Simulation summary

| compound | space group | case | functional | remark | ΔE_sub [eV] |
|---|---|---|---|---|---|
| wurtzite HgS | P63mc | Cu substituting for Hg, 1 in 18 | PBE+D3 | doubtful: it includes the strain energy of another functional's geometry | 0.85 |
| Mg4GeSnO8 | P3m1, No. 156 | Ag_{Mg} defect (site 2 of 2), site fraction 1/8 | MACE-MPA-0+D3(BJ) (machine-learned potential) | - | 5.99 |
| Mg2CdZnO4 | Pmm2 | B substituting for Zn, 1 in 4 | r2SCAN+D4 | doubtful: it includes the strain energy of another functional's geometry | 1.08 |
| alpha-silicon nitride | P31c, No. 159 | O_{N} defect (site 3 of 4), site fraction 1/16 | DFT (PBEsol) | doubtful: it includes the strain energy of another functional's geometry | 1.05 |
| YNi2Si2 | I4/mmm, No. 139 | Sb_{Si} defect, site fraction 1/10 | MS2 | doubtful: it includes the strain energy of another functional's geometry | 0.39 |
| SrHg | Pm-3m, No. 221 | Ga_{Hg} defect, site fraction 1/16 | WC | doubtful: it includes the strain energy of another functional's geometry | -0.47 |
| V3As2Se3 | P-62m, No. 189 | Te_{As} defect, site fraction 1/6 | DFT (r2SCAN) | not the ground state; doubtful: it includes the strain energy of another functional's geometry | -0.05 |
| Al4SbAs3 | P-43m | Sn substituting for Sb, 1 in 4 | PET-OMat-S (machine-learned potential) | - | 1.31 |
| HfTiGa4 | I-4m2, No. 119 | Si_{Ga} defect (next to 6 Ga, 2 Hf and 4 Ti), site fraction 1/16 | PET-OMAD-S (machine-learned potential) | - | 0.04 |
| Mo2SeTe3 | P3m1, No. 156 | Bi_{Te} defect (site 3 of 3), site fraction 1/12 | DFT-LDA | doubtful: it includes the strain energy of another functional's geometry | 1.35 |
| MgZn3O4 | P3m1, No. 156 | Bi_{Mg} defect, site fraction 1/4 | PET-MAD-S 1.6 (machine-learned potential) | - | 5.83 |
| Hf2ZrS2Se4 | - | Sc_{Hf} defect (next to 1 S and 5 Se) in a sheet, site fraction 1/6 | DFT (PBE) | - | 0.21 |